Simulation summary

At the HSE06 level, an As vacancy near the interface of pseudomorphic Al₀.₂₅Ga₀.₇₅As on GaAs(001) (z = 2.1 Å into Al₀.₂₅Ga₀.₇₅As, with z = 0 at interface 1, site surrounded by 1 Al and 3 Ga nearest neighbours) (remark: one site in one model) shows a total spin magnetic moment (q = +3) of 0.00 μB and a minimum gallium–gallium separation across the vacancy in the +3 charge state of 4.87 Å.
At the ωB97X-D3(BJ) level, the gas-phase reaction HfF₄ + H₂O₂ → Hf(OOH)F₃ + HF shows a new Hf–O bond length in the first product of 2.02 Å, a first-product Mayer bond order for the newly created Hf–O bond of 1.17, a Hirshfeld charge of Hf in the first product of 0.95 e, a new H–F bond length in the second product of 0.93 Å and a BO_Mayer(H–F) of the new bond in product 2 of 0.97.
According to PBEsol, the band of the symmetric Si-H stretch of SiH3 bonded to Si (one mode per cell) at the reacting site after the step Si2H6(g) → SiH3* + SiH3* (at the two atoms of one dimer (bare Si and bare C)) on Si (001) (2×1 phase, H-capped elsewhere) (cell area 2.4 nm²) (remark: the product may have lower forms) has a wave number (harmonic) of 2121 cm⁻¹.
At the RPBE level, one W atom coadsorbed with 0.25 monolayer of I on Cu(111) (remark: the same calculation in r2SCAN+rVV10 missed its lab check on metal adatoms; the adatom is metastable, as it's lower once it enters or rearranges the surface; functionals disagree on its spin; the added element's arrangement is assumed) shows an adatom binding energy relative to the free atom (negative = bound) of -4.279 eV.
According to r2SCAN, a defect pair of substitutional O on the P site and substitutional Mg on the Ga site in zinc blende GaP (charge 0, atom: Mg with 1 O at 2.10 Å and 3 P at 2.52 Å, part of the defect) has a ground-state Bader charge of Mg of 1.59 e.
At the ωB97X-D3(BJ) level, the gas-phase BBr₃ + GeH₃ → BBr₂ + GeH₃Br abstraction transition state (on the doublet potential energy surface) shows a length of the breaking B–Br bond of 2.39 Å, a Mayer bond order for the B-Br bond being cleaved of 0.49, a forming Ge–Br bond length of 2.36 Å and a Mayer bond order of the forming Ge-Br bond of 0.81.
According to transition-state theory on HSE06//r2SCAN+rVV10 with r2SCAN+rVV10's prefactor, one tin atom adsorbed on a 1T-phase ZrS₂ monolayer (remark: the same calculation in r2SCAN+rVV10 missed its lab check on barriers; the program warned about an electronic state; may depend on the cell and k-mesh) has a surface-diffusion hop rate per path, lowest-barrier direction, 25 °C of 44000 s⁻¹, a surface-diffusion hop rate per path, lowest-barrier direction, 100 °C of 1.6e+06 s⁻¹, a surface-diffusion hop rate per path, lowest-barrier direction, 250 °C of 9.3e+07 s⁻¹ and a surface-diffusion hop rate per path, lowest-barrier direction, 400 °C of 8.9e+08 s⁻¹.
At the r2SCAN+rVV10 level, the reaction 1/2 Cl2(g) → Cl(surface) on initially bare Co(0001), after adsorbing 19.0 Cl per nm² (0.63 nm² cell) (remark: this method missed its lab check; a lower structure may exist; a rebuilt layer, which a real surface needn't reach) shows a mean ΔE_rxn from zero up to this coverage of -1.78 eV and an average reaction energy from 14.3 per nm² to this coverage of -1.50 eV.
According to B3LYP-D4/C-PCM, the first saddle point on the reaction path for Al–O bond rupture by HF in water-solvated Al(OH)F(H₂O)-OAl(OH)₂(H₂O) (cluster model for Al₂O₃) (3 further explicit waters, etchant at 1 mol/L, a path on which the metal first binds the new group; at this point: Al-F forms) has an interatomic distance r(Al-O) for the bond to the departing group of 1.806 Å, a magnitude of the imaginary frequency ν‡ of 76 cm⁻¹, a forming Al–F bond distance of 2.715 Å and an entering group–reaction centre–leaving group angle of 81 deg.
According to LAK on r2SCAN geometries, a Ga atom (bonded to 4 O; 2.84 Å from the defect) at an O vacancy with one H 2.5 Å away (charge -1; as H on metal; the missing O was bonded to 3 Ga; the metals nearest to the vacant site are Ga at 1.1 Å, Ga at 1.6 Å, Ga at 2.5 Å, Ga at 3.1 Å and Ga at 3.4 Å) in Ga₂O₃ in the amorphous state (remark: such values missed their lab check; a learned potential made the glass; metals trap two of the electrons) has a ⁷¹Ga quadrupolar coupling constant C_Q of -19.7 MHz.
According to rev-vdW-DF2, an adsorbed Mo atom on the Si-terminated Mo₃Si(110) surface precovered with 5.9 F atoms/nm² (surface cell area 1.35 nm²) has a shortest Mo_ads–Mo_surf distance of 2.25 Å and a d_min(Mo–Si), adsorbate Mo to surface Si of 2.80 Å.
According to transition-state theory on RPBE//r2SCAN+rVV10, the reaction N2H4 → NHNH2* + H* (dissociative adsorption) on bare GaAs(110) (1.35 nm² cell) (remark: r2SCAN+rVV10 missed its lab check on barriers) has a decadic logarithm of the rate per available site in 1/s, from the gas phase over the barrier, at 1 Torr and 300 °C of -9.8, a decadic logarithm of the rate per available site in 1/s, from the gas phase over the barrier, at 1 Torr and 400 °C of -8.2, a log10 k (s⁻¹) for barrier crossing from the adsorbed state, 100 °C of -12.4, a log10 k (s⁻¹) for barrier crossing from the adsorbed state, 200 °C of -7.3, a log10 k (s⁻¹) for barrier crossing from the adsorbed state, 300 °C of -3.9 and a log10 k (s⁻¹) for barrier crossing from the adsorbed state, 400 °C of -1.6.
According to harmonic transition-state theory on RPBE//rev-vdW-DF2, the elementary step Si₃H₈(ads) + Br(ads) → SiH₃SiH₂SiH₂(ads) + HBr(ads) on tetragonal MoSi₂(112) (Si termination) precovered with 6.5 Br nm⁻² (surface cell area 1.24 nm²) (remark: the surface itself rearranges; the layer has a lower arrangement that the search missed; the barrier may be too high, as the path starts above the reactants' lowest state; the layer rearranges into a higher form than its reference, and a lower one may exist) has a log10 of the site-normalized forward rate constant in s⁻¹ at unit coverages, 200 °C of -19.4, a log10 of the site-normalized forward rate constant in s⁻¹ at unit coverages, 300 °C of -13.9 and a log10 of the site-normalized forward rate constant in s⁻¹ at unit coverages, 400 °C of -10.1.
At the r2SCAN level, CdTe (F-43m) (in shear on (111) along [-1-12], other stresses relaxed) (remark: not checked against measurements; in r2SCAN an instability sets in before the peak) shows an engineering shear strain at peak shear stress of 38.5 %.
At the DLPNO-CCSD(T)/CBS//B3LYP-D4 plus ωB97M-V/SMD solvation level, aqueous-phase Si–Si bond scission in the SiHF₂-SiH₃ cluster model of Si through acid hydrolysis by H₃O⁺ (with 3 extra explicit water molecules and 1 M etchant, via an associative route) (remark: this method missed its lab check; probably too high, as the hydronium must stay beside the bond) shows a free energy of the pre-reaction complex with respect to the isolated reactants at 25 °C of 37.7 kJ mol⁻¹, an activation free energy ΔG‡ from the isolated reactants to TS1 at 25 °C (H transfer with formation of the Si-O bond) of 118.2 kJ mol⁻¹, a ΔG_IM relative to the sum of the isolated reactants (adduct intermediate, T = 25 °C) of 86.3 kJ mol⁻¹, a Gibbs free energy of TS2 (Si–Si cleavage and H transfer) relative to the separated reactants at 25 °C of 164.9 kJ mol⁻¹ and a Gibbs free energy of the product complex relative to the separated reactants at 25 °C of -69.2 kJ mol⁻¹.
At the PBEsol on HSE06 geometries level, a defect pair of substitutional Be on the Si site and substitutional Al on the Si site in 4H-SiC (4H polytype, charge 0, spin 1/2, on the hexagonal site of Si and the quasi-cubic site of Si, about Cs symmetry, nucleus: Si with 4 C at 1.87 to 1.91 Å, 1.87 Å from the atom with the most spin, mean of 2 alike) (remark: the ground state is unsure; a mean over unlike nuclei or directions; may be spin-contaminated) shows a local spin population from Voronoi analysis of 0.003 electrons.
According to r2SCAN with semicore states, an In atom (bonded to 5 O at 2.10 to 2.25 Å) in a-InGaZnO₄ (cooling rate 3 K/ps) (no defects, quench #6) (remark: such values missed their lab check, which had only other elements; a learned potential made the glass) has a ¹¹⁵In quadrupole coupling C_Q (eQV_zz/h) of -250 MHz.
According to ωB97X-D3(BJ), the gas-phase abstraction ReCl5 + CH3 → ReCl4 + CH3Cl has a length of the reacting Re–Cl bond in the first reactant of 2.29 Å, a MBO of the reacting Re–Cl bond in reactant 1 of 1.04 and a Re partial charge in the first reactant (Hirshfeld scheme) of 0.46 e.
According to PBEsol on r2SCAN geometries, Al vacancy diffusion in Ni₂Al₃ (P3̄m1) (self-diffusion, chemical potentials bounded by the elemental phases or spontaneous vacancy formation, competing compounds not considered) (remark: the same calculation in r2SCAN missed its lab check; diffusion in real samples may be far faster) has a Ni-rich activation energy for diffusion via equilibrium vacancies of 2.67 eV and an Al-rich activation energy for diffusion via equilibrium vacancies of 3.70 eV.
At the r2SCAN level, an O vacancy near an interface of the HfO₂/SiO₂/Si(110) stack (0.8 Å past interface 1, in the a-SiO₂ film covering the top (110) face of Si, site's bonded neighbours: 2 Si) (remark: one site in one model; the same calculation in HSE06 missed its lab check) shows a U_eff (q = +1) of 0.15 eV.
According to r2SCAN+rVV10, a Ga atom (in C2H6Ga; bonded to 2 C, and to 2 O of the surface) of the adsorbed product of the step O-H* + GaMe3 → O-GaMe2* + CH4 on hydroxylated monoclinic ZrO₂(1̄11) slab carrying 2.3 terminal OH groups, 2.3 bridging OH groups and 2.3 H₂O molecules per square nanometer of surface (coverage = 0.75/nm2) (remark: the product may have lower forms) has a shortest Ga–C bond of 1.95 Å, a longest Ga–C bond of 1.96 Å, a smallest r(Ga–O) to a substrate atom of 1.93 Å, a length of the longest bond from gallium to surface oxygen of 1.99 Å and a perpendicular height above the outermost heavy atom of the adsorbate-free substrate of 1.1 Å.
According to PBEsol, the band of the Ru-O stretch of O bonded to Mo and Ru (one mode per cell) at the reacting site after the step MoO2Cl2 → MoO2Cl* + Cl* on Ru(0001), with a quarter layer of O in hcp hollows (2×2) (1.0 nm² cell) (remark: not checked against measurements; the product may have lower forms) has a per-cell infrared absorption intensity for light polarized normal to the surface of 0.8 km/mol.
According to ωB97M-V/SMD//B3LYP-D4 with 12 explicit outer waters and a learned potential's vibrations, the aqueous conversion of [Ta(HPO4)(H2PO4)(OH)3]⁻ (octahedral, singlet, ligand bound by 3 phosphoryl O, protonated at phosphoryl O ×3) to [Ta(H2PO4)2(OH)4]⁻ (octahedral, singlet, ligand bound by 2 phosphoryl O, protonated at phosphoryl O ×4) (balanced by liquid water; ligand, in any protonation state: phosphate) (remark: not checked against measurements; unsure by about 10 kJ/mol) has a standard Gibbs energy change at 25 °C of 18.0 kJ mol⁻¹.
At the r2SCAN on HSE06 geometries level, a defect pair of substitutional Mg on the Hf site and substitutional C on the O site in HfZrO₄ (Pc) (polar orthorhombic phase, Hf and Zr in alternate (001) planes, charge -1, spin 1/2, on the O site with 2 Hf and 1 Zr at a mean 2.11 Å, about C1 symmetry, nucleus: Mg with 6 O at 1.96 to 2.44 Å and 1 C at 2.33 Å, part of the defect, 2.33 Å from the atom with the most spin) shows a ²⁵Mg quadrupolar coupling constant C_Q of -8.89 MHz and a local spin population from Voronoi analysis of 0.014 electrons.